When As2GaIn3P2 (space group No. 38) is calculated with DFT-PBEsol (remark: doubtful: the gap is so narrow that the bands may be crossed or inverted), the calculated E_g^dir is 0.017 eV. When Be4Se5TeZn2 (space group No. 156) (-0.5% isotropic strain within the (0001) plane) is calculated with hybrid DFT (HSE06), the calculated E_g^dir is 2.864 eV, the strain energy is 0.591 meV per atom and the mean biaxial stress (tension positive) is -0.782 GPa.